{"compound": "Sc7InN8", "space_group": "R-3m", "system": "+1.12% shear strain between [0001] and [1-100]", "method": "GGA-PBE", "remark": "doubtful: the gap is so narrow that the bands may be inverted", "hole mass (harmonic mean over directions) [m_e]": 0.390}